First-principles data

[r2SCAN+rVV10] intermetallic Mg2CdAg3 (space group P-3m1, no. 164) (remark: doubtful: it includes the strain energy of another functional's geometry): E_form = -0.16 eV/atom
[MACE-MPA-0 (machine-learned potential)] sodium lanthanum oxide (NaLaO2) (space group I4_1/amd, no. 141): E_form = -2.83 eV/atom
[PET-OMAD-S (machine-learned potential)] Sn3SiS8 (space group C2, no. 5): E_form = -0.41 eV/atom
[DFT-PBEsol] Nb4CN2 (space group I-4m2): E_form = -0.97 eV/atom
[PET-MAD-S 1.6 (machine-learned potential)] intermetallic Ag2In5 (space group C2/m, no. 12): E_form = 0.02 eV/atom
[PET-OMat-S (machine-learned potential)] Ge3Si7 (space group Imm2, no. 44): E_form = 0.02 eV/atom
[PET-MAD-S 1.6 (machine-learned potential)] calcium cadmium fluoride (CaCdF4) (space group Pmmn, no. 59): E_form = -3.40 eV/atom
[PET-OMAD-S (machine-learned potential)] A15 V3As (space group Pm-3n): E_form = -0.49 eV/atom